Computed values

The point defect La$_{\mathrm{Al}}^{×}$ (next to 8 Al and 1 Fe) in Al$_{11}$FeLa (P-1) (supercell size: 26 atoms) was studied in r²SCAN, where its electronic DOS in a window of about ±0.4 eV centered on the Fermi energy equals 0.461 states/eV per atom.